With r2SCAN with HSE06 band edges, we obtain for Cr on the Zn site in cubic ZnBe3Te4 [P-43m] a unpaired electrons (charge +1) of 3, a unpaired electrons (charge 0) of 4 and a unpaired electrons (charge -1) of 5.